Task: estimate the r2SCAN result for an extra Ru atom in amorphous La2O3 (charge +2, mean over cells) (remark: a learned potential made the glass).
Answer: strain energy of the glass (at the start of migration) 1.66 eV

Q: What does harmonic transition-state theory on RPBE//rev-vdW-DF2 give for the reaction Al(C2H5)(Cp)* → Al(C2H5)* + (Cp)* on Al/Ru-terminated RuAl(110) (remark: an adsorbate's ring lies on the surface, and has nearly left its metal)?
A: The log10 of the forward rate constant in s⁻¹ (200 °C) is 12.4, the log10 of the forward rate constant in s⁻¹ (300 °C) is 12.5 and the log10 of the forward rate constant in s⁻¹ (400 °C) is 12.7.

Task: estimate the r2SCAN+rVV10 result for a gain peak (mostly the antisymmetric C-H stretch of CH3 bonded to Si) in the infrared difference spectrum (after less before, reacting groups only, field normal to the surface, 20 cm-1 line width) of the step O-H* + SiMe3(NMe2) → O-SiMe3* + HNMe2 on α-quartz SiO2(0001) with 9.7 geminal silanols per nm² (1.4 nm² cell) (remark: not checked against measurements; the product may have lower forms).
Answer: infrared intensity gained (per cell, as that of one line of the same height) 14 km/mol

Task: estimate the optB88-vdW on rev-vdW-DF2 geometries result for an ordered monolayer of the amine C8H19N (R-NH2 → RNH2*, R = octyl) on bare Nb(110) (3.72 molecules per nm², 2 per cell) (remark: not checked against measurements).
Answer: reaction energy per molecule (from the uncoated surface and the gas, negative if favourable) -1.83 eV

Q: What does G0W0@ωB97X-D3(BJ)//ωB97X-D3(BJ) give for gaseous Nb(NEt2)2 (name: bis(diethylamido)niobium) (remark: not checked against measurements)?
A: The binding energy of occupied level 13 (counted from the highest, with levels of like energy grouped) is 14.3 eV, the binding energy of occupied level 14 (counted from the highest, with levels of like energy grouped) is 15.4 eV, the binding energy of occupied level 15 (counted from the highest, with levels of like energy grouped) is 15.7 eV, the binding energy of occupied level 16 (counted from the highest, with levels of like energy grouped) is 16.0 eV, the binding energy of occupied level 17 (counted from the highest, with levels of like energy grouped) is 18.7 eV and the binding energy of occupied level 18 (counted from the highest, with levels of like energy grouped) is 20.5 eV.

Task: estimate the HISS result for Hg incorporated on the Sn sublattice (Hg_Sn) in rutile SnO2 (P42/mnm) (overall spin moment 1 μB when the defect charge is +1, 2 μB when it is 0).
Answer: mass-weighted displacement ΔQ between the charge states (+1/0) 1.72 amu^½ Å and largest displacement of an atom between the charge states (+1/0) 0.14 Å

Task: estimate the LAK on r2SCAN+rVV10 geometries result for 2H-WS2 (space group P63/mmc) with F replacing 1% of the S atoms (3.7×10²⁰ cm⁻³) (layered bulk, q = 0 dopants in a periodic supercell, cell fixed at the host r2SCAN+rVV10 lattice, dopant site m, spin-orbit coupling not included) (remark: not checked against measurements; another form is close in energy, and other methods may prefer it).
Answer: shift of the valence band edge on doping (aligned at the host's cores) -0.005 eV, spectral weight kept by the valence band edge 98 %, share of the valence band edge on F 0.2 %, spin splitting of the valence band edge (minority minus majority) 0.010 eV, shift of the conduction band edge on doping (aligned at the host's cores) -0.020 eV and spectral weight kept by the conduction band edge 57 %

Task: estimate the HSE06 result for Fe incorporated on the B sublattice (Fe_B) in BN (F-43m) (spin-polarized, total moment 4 μB at charge state +1 and 5 μB at charge state 0, not the lowest-energy structure but a metastable one at charge state +1) (remark: a lower electronic state was found).
Answer: mass-weighted displacement ΔQ between the charge states (+1/0) 0.55 amu^½ Å and largest displacement of an atom between the charge states (+1/0) 0.06 Å

Q: What does PBEsol ΔSCF on r2SCAN geometries give for the Cl-vacancy pair (Cl_O–V_O) in monoclinic ZrO2 (charge -1, on the O site with 3 Zr at 2.05 to 2.16 Å, atom: O with 4 Zr at 2.16 to 2.30 Å, 3.0 Å from the defect) (remark: such values missed their lab check)?
A: The core-level O 1s binding-energy shift (relative to the same site in the perfect crystal) is -0.38 eV and the core-level O 1s binding-energy shift (relative to the mean over O's sites in the perfect crystal) is -0.16 eV.

Q: What does r2SCAN+rVV10//rev-vdW-DF2 give for H atom transfer from adsorbed CH3CH2CH2 to the Si-terminated Mo5Si3(110) surface, leaving CH3CHCH2* (remark: not checked against measurements)?
A: The reaction energy (each species adsorbed separately) is -0.44 eV.

Task: estimate the HISS result for H interstitial in 1:1:1 (In:Sn:Zn) amorphous In-Sn-Zn oxide (mean over samples, Fermi level at the conduction band minimum, against ½H2) (remark: a learned potential made the glass; not checked against measurements).
Answer: formation energy at the most stable site (charge +1) -1.27 eV and formation energy at the most stable site (charge -1, counting only the hydride at -1) 0.54 eV

Task: estimate the r2SCAN+rVV10 on rescaled rev-vdW-DF2 geometries result for one Ga_N substitutional defect at 2.1 Å depth under the TiN(100) surface (remark: the same calculation in rev-vdW-DF2 missed its lab check on pure metals; run without spin, though it may be magnetic).
Answer: substitution energy (Ga taken from gaseous GaH3 minus 3/2 H2, N returned to gaseous NH3 minus 3/2 H2) 5.00 eV and segregation energy (from the like site 4.3 Å deep, negative if this site is favored) -0.36 eV

Q: What does HSE06-D3(BJ)//r2SCAN+rVV10 give for the reaction Si-H* + InCl3 → Si-InCl2* + HCl (ligand exchange on a hydrogen-ended surface) on 2×1-reconstructed Si(100) surface with each dimer atom capped by a single hydrogen atom (1.18 nm² surface cell) (remark: not checked against measurements; a higher saddle may lie on the way; other bonds change too)?
A: The activation barrier (from the adsorbed state) is 1.09 eV, the transition-state energy (relative to the separated reactants) is 0.19 eV, the reverse barrier (from the adsorbed products) is 0.84 eV and the overall barrier (largest rise from any state to a later one, desorption included) is 1.09 eV.

Q: What does transition-state theory with Eckart tunneling on ωB97M-V//ωB97X-D3(BJ) give for the gas-phase reaction of Ru(dmbd)(CO)2 with HF yielding RuH(dmbd)F(CO)2 via oxidative addition (dmbd: 2,3-dimethylbutadiene) (remark: this method missed its lab check on rates; part of the path wasn't followed, so the barrier may be higher; may be far slower at low pressure)?
A: The log10 of the reaction probability per collision (100 °C, high-pressure limit) is -14.1, the log10 of the reaction probability per collision (200 °C, high-pressure limit) is -12.0, the log10 of the reaction probability per collision (300 °C, high-pressure limit) is -10.6 and the log10 of the reaction probability per collision (400 °C, high-pressure limit) is -9.6.

Task: estimate the G0W0@ωB97X-D3(BJ)//ωB97X-D3(BJ) result for gaseous C3F3 (name: trifluoropropargyl radical) (remark: not checked against measurements).
Answer: binding energy of occupied level 1 (counted from the highest, with levels of like energy grouped) 9.4 eV, binding energy of occupied level 2 (counted from the highest, with levels of like energy grouped) 11.5 eV, binding energy of occupied level 3 (counted from the highest, with levels of like energy grouped) 12.5 eV, binding energy of occupied level 4 (counted from the highest, with levels of like energy grouped) 16.3 eV, binding energy of occupied level 5 (counted from the highest, with levels of like energy grouped) 16.8 eV and binding energy of occupied level 6 (counted from the highest, with levels of like energy grouped) 17.6 eV

Q: What does r2SCAN+rVV10//rev-vdW-DF2 give for the reaction Ru(C6H6)(tmm)* → Ru(CH2C(CH)CH2)(C6H6)* + H* on Ru(0001) precovered with 10.1 O per nm² (1.59 nm² cell, tmm: trimethylenemethane) (remark: the same calculation in rev-vdW-DF2 missed its lab check on clean surfaces' barriers; any barrier to entering the layer is left out)?
A: The energy of the transition state relative to the gas-phase reactant is -0.24 eV.

Task: estimate the G0W0@ωB97X-D3(BJ)//ωB97X-D3(BJ) result for gaseous TiCl4(NCMe) (name: (acetonitrile)tetrachlorotitanium) (remark: not checked against measurements).
Answer: binding energy of occupied level 1 (counted from the highest, with levels of like energy grouped) 10.7 eV, binding energy of occupied level 2 (counted from the highest, with levels of like energy grouped) 11.2 eV, binding energy of occupied level 3 (counted from the highest, with levels of like energy grouped) 11.2 eV, binding energy of occupied level 4 (counted from the highest, with levels of like energy grouped) 11.9 eV, binding energy of occupied level 5 (counted from the highest, with levels of like energy grouped) 12.3 eV and binding energy of occupied level 6 (counted from the highest, with levels of like energy grouped) 12.7 eV

Task: estimate the ωB97M-V/SMD//B3LYP-D4 result for the second intermediate in the aqueous oxidation of the Ge-Si bond of GeH2(OH)-SiH3 (a cluster model of SiGe) by H2O2 with HCl (3 further explicit waters, etchant at 1 mol/L, its parts already together, multistep oxidation; at this point: with the bond broken and nothing in its place).
Answer: intrinsic atomic orbital charge on the central Ge 0.11 e and intrinsic atomic orbital charge on the leaving Si 1.02 e

Q: What does r2SCAN+rVV10//rev-vdW-DF2 give for H atom transfer from adsorbed H2O to the Al-terminated Ni2Al3(10-11) surface, leaving OH* (remark: not checked against measurements)?
A: The reaction energy (each species adsorbed separately) is -1.59 eV.

Q: What does G0W0@ωB97X-D3(BJ)//ωB97X-D3(BJ) give for gaseous TaCl4(OSiH3) (name: tetrachloro(siloxo)tantalum) (remark: not checked against measurements)?
A: The binding energy of occupied level 13 (counted from the highest, with levels of like energy grouped) is 16.1 eV, the binding energy of occupied level 14 (counted from the highest, with levels of like energy grouped) is 19.4 eV, the binding energy of occupied level 15 (counted from the highest, with levels of like energy grouped) is 24.5 eV, the binding energy of occupied level 16 (counted from the highest, with levels of like energy grouped) is 25.2 eV and the binding energy of occupied level 17 (counted from the highest, with levels of like energy grouped) is 31.0 eV.

Q: What does r2SCAN ΔSCF on HSE06 geometries give for a Si atom (bonded to 4 O at 1.59 to 1.65 Å; 2.5 Å from the defect's centre; 2.6 Å into the amorphous SiO2 from the interface) at interstitial O (charge 0; 1.6 Å into the amorphous SiO2 from the interface) in a stack of amorphous InGaZnO4 capped with amorphous SiO2 (remark: atoms' shifts narrowly missed their lab check; one small model of the interface; the frozen core made Si's shifts 12% too large in test molecules)?
A: The core-level Si 2p binding-energy shift (relative to the mean line inside the amorphous SiO2 without the defect) is 0.14 eV.

Q: What does r2SCAN ΔSCF on r2SCAN+rVV10 geometries give for a surface Si atom (bonded to O, Si and Ge, and to F of the adsorbate; 1.5 Å below the adsorbate-free surface's top heavy atom) beside reacted XeF2 (split into Xe (with no bond to the surface), F (on Ge) and F (on Si)) on Si0.5Ge0.5(100) passivated with OH on the Si end and H on the Ge end of every dimer, switching sides from one dimer to the next in the row (adsorbed at an areal density of 0.82/nm²) (remark: its lab check passed, but had no case like this; one random arrangement of the alloy; other products may be lower)?
A: The core-level Si 2p3/2 binding energy (from the vacuum level of the adsorbate-free surface, calibrated to one measured line) is 105.53 eV, the core-level Si 2p3/2 binding-energy shift (relative to the substrate's own line) is 1.90 eV, the initial-state part of the Si 2p3/2 shift (relative to the substrate's own line) is 1.04 eV and the final-state (screening) part of the Si 2p3/2 shift (relative to the substrate's own line) is 0.86 eV.

Task: estimate the r2SCAN+rVV10 result for the etch step *TiF + *O + HF(g) + HF(g) → *TiF-F + *O-H + HF(g), where F is shared with Ti (HF splitting its H-F bond over TiF and O, with a second HF as the proton's relay) on fluorinated anatase TiO2(101), with 5.2 terminal F and 5.2 bridging F per nm² (at a site with one Ti that starts bonded to O at 1.86, O at 1.93, O at 1.93, O at 1.96, O at 2.00 and F at 1.98 Å, 1.16 nm² cell).
Answer: change in the cell's outward dipole (after the step, with any gaseous product gone, from the surface before the step) 0.07 e Å

Task: estimate the r2SCAN result for the Si-Sr pair (Si_Hf–Sr_Hf) in ordered Hf0.5Zr0.5O2 (Pc) (ferroelectric orthorhombic phase with alternating (001) planes of Hf and Zr, q = -2).
Answer: Bader charge of O (one atom 4.2 Å from the defect's centre) -1.29 e

Q: What does rev-vdW-DF2 give for the band of the bend of OH bonded to three Hf (mixed with the twist of NH2 bonded to two Hf; the lower in wavenumber of 2 such; one mode per cell) at the reacting site after the step N-H* + HfCl4 → N-HfCl3* + HCl on monoclinic HfO2(001) surface after amination, with 3.8 bridging NH2 per nm² and 3.8 bridging OH per nm² (1.1 nm² supercell) (remark: such values missed their lab check in r2SCAN+rVV10; the product may have lower forms)?
A: The harmonic wavenumber is 685 cm-1.

Task: estimate the DD-r2SCAN result for the N-vacancy pair (N_O–V_O) in beta-Ga2O3 (O sites with 4 Ga ligands, mean bond length 2.01 Å, and 3 Ga ligands, mean bond length 1.87 Å, net spin moment 1 μB when the charge is 0 and 0 μB when it is -1, metastable geometry at charge 0) (remark: one charge is never the lowest (negative U); such barriers missed their lab check, and real ones can be far lower).
Answer: classical capture barrier from the configuration-coordinate curves (electron capture at charge 0) 0.17 eV and Marcus capture barrier (electron capture at charge 0) 0.19 eV

Q: What does r2SCAN on r2SCAN+rVV10 geometries give for reacted Br2 (split into 2 × Br (on Co)) on bare (0001)-oriented cobalt surface (adsorbed at an areal density of 1.19/nm²) (remark: other products may be lower)?
A: The work function with the adsorbate is 4.86 eV.

Q: What does HSE06 give for the O-vacancy pair (O_N–V_N) in wurtzite GaN (P63mc) (spin-polarized, total moment 0 μB at charge state +2 and 1 μB at charge state +1, not the lowest-energy structure but a metastable one at charge state +2) (remark: the pair isn't bound at some charges; from an extrapolated curve; such barriers missed their lab check, and real ones can be far lower)?
A: The classical capture barrier from the configuration-coordinate curves (electron capture at charge +2) is 0.00 eV.

Q: What does r2SCAN give for a Ga atom (bonded to 4 O; 3.16 Å from the defect) at interstitial H (charge -1; as H on metal; nearest metals Zn at 1.7 Å, Ga at 1.7 Å, Ga at 3.2 Å, Ga at 3.3 Å and Ga at 3.4 Å) in amorphous gallium-zinc oxide (2:1 Ga:Zn) (remark: not checked against measurements; a learned potential made the glass; usually not the lowest form at this charge; includes a lasting rearrangement of the glass; without the cell's charged background, about 0.2 eV higher per unit of positive charge; with the core hole its sign may differ)?
A: The initial-state Ga 1s binding-energy shift (relative to its element's mean in the defect-free film) is -0.15 eV and the initial-state Ga 1s binding-energy shift (relative to the same atom without the defect) is -0.48 eV.

Q: What does r2SCAN give for the recoil ejection of O from the surface of fluorinated bixbyite In2O3(111), with 3.4 bridging F per nm² (kick along the outward normal to the O atom, which has 3 O-In bonds to the surface and lies 0.63 Å below the highest atom, 1.78 nm² cell at 0 K)?
A: The mean length of its O-In bonds to the surface (before the kick) is 2.13 Å, the Bader charge of the kicked O (before the kick) is -1.21 e and the mean Bader charge of the In bonded to it (before the kick) is 1.93 e.

Task: estimate the optB88-vdW//rev-vdW-DF2 result for the reaction Si3H8* → SiH3SiHSiH3* + H* on Si-terminated TaSi2(10-12) precovered with 3.9 N(CH3)2 per nm² (1.53 nm² surface supercell) (remark: the same calculation in rev-vdW-DF2 missed its lab check on clean surfaces' barriers; the saddle has no imaginary mode on a rigid slab; the layer rearranges into a higher form than its reference, and a lower one may exist; the saddle is mainly another motion than the bond's breaking).
Answer: energy of the transition state relative to the gas-phase reactant 0.57 eV

Task: estimate the r2SCAN+rVV10//rev-vdW-DF2 result for the reaction Ni(iPr-dad)2(g) + 2 SiH2Cl2(g) → NiSi2(s) + 2 iPr-dad(g) + 4 HCl(g) (iPr-dad: 1,4-diisopropyl-1,4-diazabutadiene) (remark: this method missed its lab check, putting depositions too far uphill).
Answer: electronic reaction energy 2.82 eV, reaction free energy with each gas at 1 bar (200 °C) 0.50 eV, reaction free energy with each gas at 1 bar (300 °C) 0.05 eV and reaction free energy with each gas at 1 bar (400 °C) -0.40 eV